Calculated properties

crystal, symmetry, system, method, remark, result
RuMo3N4, #187, on the lattice of TaMo3N4, GGA-PBEsol, -, electronic density of states near the Fermi level (within about 0.2 eV) 0.527 states/eV per atom
ordered Hf0.75Zr0.25N, #187, -, PBE+SOC, doubtful, electronic density of states near the Fermi level (within about 0.2 eV) 0.271 states/eV per atom
MgSnP, #129, -, r²SCAN+D3(BJ), -, electronic density of states near the Fermi level (within about 0.2 eV) 0.161 states/eV per atom
4H-Ag, #194, started as P63/mmc, SCC-DFTB (tight binding), -, electronic density of states near the Fermi level (within about 0.2 eV) 0.346 states/eV per atom; average electron speed at the Fermi level 11.29 10⁵ m/s; total energy with respect to the face-centered cubic phase -2.37 meV/atom
MoVN2, #187, -, r²SCAN, -, "electronic density of states near the Fermi level (within about 0.2 eV) 0.416 states/eV per atom; average electron speed at the Fermi level 3.648 10⁵ m/s; directionally averaged bare plasma frequency 4.313 eV; ħω_p,ab 5.208 eV; intraband plasma frequency ωp (E ∥ c) 1.241 eV; direction-averaged resistivity scaling figure of merit (ρ0λ) 11.75 10⁻¹⁶ Ω m²"
Ga2CS, #194, on the lattice of Ti2CS, DFT-LDA, -, electronic density of states near the Fermi level (within about 0.2 eV) 0.229 states/eV per atom
CaCu5, #191, -, GGA-PBEsol, -, "electronic density of states near the Fermi level (within about 0.2 eV) 0.434 states/eV per atom; directionally averaged bare plasma frequency 6.524 eV; ħω_p,ab 5.682 eV; intraband plasma frequency ωp (E ∥ c) 7.944 eV; direction-averaged resistivity scaling figure of merit (ρ0λ) 9.278 10⁻¹⁶ Ω m²; in-plane ρλ product 11.45 10⁻¹⁶ Ω m²"
B2 LuAu, Pm-3m, -, PBE+D3(BJ), -, electronic density of states near the Fermi level (within about 0.2 eV) 0.482 states/eV per atom; average electron speed at the Fermi level 7.117 10⁵ m/s